First-principles data

crystal & space group & system & theory & remark & result \\
\hline
silicon dangling bond with two Si neighbors and one O neighbor, near the interface between Si(001) and HfSiO$_4$ & - & 0.6 Å into the Si from interface 2, the lower (001) face of Si against HfSiO4, total charge 0, reaction: Si-H + H2O → Si-OH + H2 & r2SCAN meta-GGA & one path at one site in one model; not checked against measurements & activation barrier in the forward direction 1.54 eV; reverse barrier 1.39 eV; energy difference between final and initial states, E$_f$ − E$_i$ 0.15 eV \\
hydroxylated monoclinic ZrO$_2$(001) with 7.5 bridging OH per nm² & - & recoil ejection of OH from the surface, OH with 2 O-Zr bonds to the surface given a translational kick straight out along the normal, its O starting 0.48 Å under the highest atom, in a 1.07 nm² cell at 0 K & HSE06 on r2SCAN geometries & not checked against measurements & unrelaxed removal energy of neutral OH (all atoms fixed) 5.68 eV \\
Si(100)-(2×1):H,OH with one of each on every dimer and all OH along the same edge of the row & - & O atom (in a molecule with no bond to the surface; bonded to C; accepting 2 H bonds from O) of intact adsorbed acetone, 0.85 nm⁻² coverage & r2SCAN ΔSCF on r2SCAN+rVV10 geometries & the surface is metastable, as it has a lower form; at best metastable, as a reacted form is lower; less sure, as electrons probably drifted into a level that the hole pulls down; a charge-transfer final state, so the main line may lie higher & O 1s core-level binding energy (CLBE, from the surface's pre-adsorption vacuum level, aligned to one measured peak) 537.15 eV \\
monoclinic hafnium(IV) oxide & P2$_1$/c & complex formed by Sc replacing Hf and a Li interstitial defect ($\mathrm{Sc_{Hf}}$–$\mathrm{Li_{i}}$), ground-state structure at each charge state q & HSEsol & the supercell may bias an open shell's anisotropy; not checked against measurements & algebraically smallest eigenvalue of P$_{ij}$, the elastic dipole tensor, in the +1 charge state with E$_F$ at the valence-band edge (positive if the crystal expands) -3.8 eV; second-largest principal value of the elastic dipole tensor P$_{ij}$ at q = +1 with the Fermi level at the valence band edge (positive sign for expansion) -0.7 eV; largest principal value of the elastic dipole tensor in charge state +1 with the Fermi level at the VBM (positive for lattice expansion) 7.4 eV \\
amorphous phase of Hf$_2$Si$_2$O$_5$N$_2$ & - & reaction Si-O + HBr → Si-Br + H-O of one molecule with one Si-O bond, at one 1.68 Å bond picked as typical, with the attacked Si bonded to 2 O and 2 N, and the leaving O to 1 Si and 2 Hf at angles of 92° and 127° to the bond, in the product & r2SCAN+rVV10 & a learned potential made the glass; other bonds change too; the molecule falls apart with no barrier; the attacked bond doesn't fully break & QTAIM charge of the attacked Si center 3.08 e; Bader charge on the leaving O atom -1.43 e; partial charge (Bader) on the molecule's Br -0.65 e; QTAIM charge of the transferred H atom 0.64 e \\
rutile-type TiO$_2$ with 2 substitutional Bi on the Ti sublattice and 1 vacancy on the O sublattice per 12-formula-unit cell & - & energetically most favorable arrangement found, stress-free (P1), referred to the ideal rutile cell with a ≤ b & DFT-LDA & the same calculation in r2SCAN+rVV10 missed its lab check; the rutile cell is partly reconstructed; the rutile cell can't hold a distortion that may lower it; functionals disagree on whether it's polar; the cell is polar, so this may be a frozen ferroelectric's response; undoped rutile TiO2 comes out much too soft & soft-mode frequency ω$_s$ in the b direction 212 cm-1; fraction of the b-axis ionic permittivity due to the soft mode 0.13 \\
amorphous mixed oxide of indium, gallium and zinc in the atomic proportions 5:1:6 & - & O atom (bonded to 2 In and 2 Zn at 2.02 to 2.13 Å), quenched structure 7, no defects & r2SCAN meta-GGA & such values missed their lab check; a learned potential made the glass & ¹⁷O QCC (C_Q) 3.04 MHz; quadrupolar asymmetry 0.42 \\
β-gallium sesquioxide & - & complex formed by S replacing O and a vacancy on the Ga sublattice ($\mathrm{S_{O}}$–$\mathrm{V_{Ga}}$), CN(Ga site) = 4 O at 1.84 Å on average, CN(O site) = 3 Ga at 1.91 Å on average, total moment 1 μ_B in the -2 charge state and 0 μ_B in the -3 charge state & HISS & one charge is never the lowest (negative U); the host also self-traps holes; such barriers missed their lab check, and real ones can be far lower & hole capture barrier from Marcus theory (initial charge state -3) 1.58 eV \\